Computed values

When the gas-phase reaction Hf(N(CH3)2)3Cp + HOSiH2OSiH2OH → Hf(OSiH2OSiH2OH)(N(CH3)2)3 + CpH (second reactant: a molecular model of a pair of neighbouring silanols; surface modeled: silica) is calculated with ωB97X-D3(BJ) (remark: the new group bends back onto the metal, which a surface may not allow; a species has a lower, rearranged form), the Hf-O bond length in the first product (bond formed by the reaction) is 2.00 Å, the Mayer bond index for the Hf-O bond formed in the first product is 0.89 and the q_Hirshfeld(Hf) in product 1 is 0.74 e. When the reaction OH* + FC6H4NH2 → C6H5FN* + H2O on amorphous Al2O3 surface with an OH density of 7.2 nm⁻² (slab cell with a surface area of 1.11 nm²) is calculated with ωB97M-V//r2SCAN+rVV10 (remark: r2SCAN+rVV10 missed its lab check on barriers; one patch of a glass that a learned potential made; the slab has a lower form), the activation barrier from the adsorbed state is 1.70 eV and the apparent barrier (transition state vs. separated reactants) is 0.16 eV. When the initial uptake of Mo(CO)6 with no inhibitor on amorphous MoO3 with 4.1 OH per nm² (a model of molybdenum's native oxide) versus amorphous SiO2 with 4.1 OH per nm² (precursor at 10 Pa) is calculated with transition-state theory on optB88-vdW//r2SCAN+rVV10 (no better than guessing on published processes) (remark: r2SCAN+rVV10 missed its lab check on sticking probabilities; first steps on ideal surfaces, not a film's selectivity; one patch of a glass that a learned potential made; the slab has a lower form; this approach missed its lab check on selectivity; uptake on oxidised Mo is rough), the orders of magnitude in uptake-rate ratio, oxidized Mo over SiO2, at 150 °C is -3.8, the orders of magnitude in uptake-rate ratio, oxidized Mo over SiO2, at 250 °C is -3.0 and the orders of magnitude in uptake-rate ratio, oxidized Mo over SiO2, at 350 °C is -2.5. When Ru(C2H5)Cp(CO) adsorbed on Ru(0001) is calculated with rev-vdW-DF2 (remark: some starts fell apart, so it may be short-lived), the longest intra-adsorbate C-C bond length is 1.52 Å and the C–O bond distance in the adsorbate is 1.24 Å. We ran scalar-relativistic Hartree-Fock on an isolated system of one neutral bromine atom and one neutral krypton atom (lowest electronic state found, relative to the separated-atom limit) (remark: not checked against measurements) and found that its V(r = 1.3 Å) is 56.17 eV, its V(r = 1.4 Å) is 39.24 eV, its V(r = 1.5 Å) is 27.96 eV, its V(r = 1.6 Å) is 20.50 eV, its V(r = 1.8 Å) is 11.11 eV and its V(r = 2 Å) is 5.923 eV. We ran CCSD(T)//ωB97X-D3(BJ) on gaseous CrOBr3 (name: tribromooxochromium) (remark: not checked against measurements; a large triples correction; a ground state's spin is unsure) and found that its first adiabatic ionization energy is 9.17 eV. We ran rev-vdW-DF2//r2SCAN+rVV10 on the reaction HI(g) → I(surface) + 1/2 H2(g) on initially bare Pt(111), after adsorbing 5.0 I per nm² (0.80 nm² cell) (remark: r2SCAN+rVV10 missed its lab check; r2SCAN+rVV10's magnetism here may be an artefact) and found that its average ΔE of reaction over the coverage range from zero to the present coverage is -1.63 eV. We ran HSE06-D3(BJ)//r2SCAN+rVV10 on the reaction Hf* + Cl* + H(Me2amd)(g) → Hf(Me2amd)* + HCl(g) (Me2amd = N,N'-dimethylacetamidinate) at a top Hf atom (originally bonded to 4 O and 3 Cl) on surface-chlorinated monoclinic HfO2(-111) (Cl coverage: 9.2 atoms/nm²) (A = 1.31 nm² per surface cell) (remark: not checked against measurements; includes the strain of a crowded layer; may include a rearrangement of the surface) and found that its ΔE of ligand uptake is -0.73 eV. When the homogeneous gas-phase silylation step WOCl4 + SiHCl3 → WO(SiCl3)Cl3 + HCl is calculated with ωB97X-D3(BJ), the R_W–Cl (reacting bond in reactant 1) is 2.28 Å, the Mayer bond order in reactant 1 of the W–Cl bond involved in the reaction is 1.10, the q_Hirshfeld(W) in the first reactant is 0.69 e, the r(H-Si) for the reacting bond of reactant 2 is 1.47 Å and the Mayer bond index for the H-Si bond that reacts in the second reactant is 0.94. When the second intermediate in the aqueous cleavage of the Si-N bond of Si(NH2)3-NH2 (a cluster model of silicon nitride) by HF with H3O⁺ (3 further explicit waters, etchant at 1 mol/L, its parts already together, associative path; at this point: adduct) is calculated with B3LYP-D4/C-PCM, the Si–N_LG distance (LG: leaving group) is 1.971 Å, the Si-O bond length (entering group) is 1.670 Å and the bond angle between the newly attached and departing groups is 87 deg. We ran harmonic transition-state theory on RPBE//rev-vdW-DF2 on the dissociation step *CH2CH → *CH2 + *CH on the (111) facet of Rh and found that its log10(kf/s⁻¹) at 200 °C is 3.5, its log10(kf/s⁻¹) at 300 °C is 5.2, its log10(kf/s⁻¹) at 400 °C is 6.4 and its base-10 logarithm of the per-site reverse rate constant in s⁻¹ at 300 °C and unit coverages is 2.7. We ran HSE06 on F on C's site in 4H-SiC (P63mc) (4H polytype, charge +2, spin 1/2, on the quasi-cubic site of C, about Cs symmetry, nucleus: Si with 3 C at 1.82 to 1.85 Å and 1 F at 1.87 Å, 3.52 Å from the atom with the most spin) (remark: this charge is never the stable one) and found that its spin-up minus spin-down electron count in the atom's Voronoi cell is 0.036 electrons, its atomic s spin population ρs (PAW sphere) is 0.002 electrons and its spin-up minus spin-down p occupation in the atom's PAW sphere is 0.017 electrons.